DFT results

r2SCAN+rVV10 predicts that PtInS4 (P3) has a net spin moment of 0.00 μ_B/atom.
r2SCAN gives CoNi2Si3V3 (Amm2, no. 38) a mass density of 6.29 g/cm3, an E_compound − E_competing phases of 16 meV/atom, a cohesion energy of 5.25 eV atom⁻¹ and a DOS(EF) of 0.57 per eV per atom.
r2SCAN gives a NbO4Tc(1 1 2) slab (I4_1md, no. 109) an E_surf of 1.54 J/m².
r2SCAN+rVV10 predicts that SbB2O3F3 (P21) has a net spin moment of 0.00 μ_B/atom.